Simulation summary

According to MACE-MPA-0 (machine-learned potential), Ti2CN (space group Cmmm) has a V/N of 9.8 Å3/atom.
At the MACE-MPA-0 (machine-learned potential) level, orthorhombic PtNiSi$_2$ (space group Pmc2$_1$, #26) (-2% [010] uniaxial strain) shows a V/N of 13.6 Å3/atom.